First-principles data

HSE06 predicts that InAlF$_{6}$ (R-3) has a calculated band gap of 7.74 eV.